- BaO₃Pd (310) in Pm3̄m: r2SCAN specific surface energy 0.93 J m-2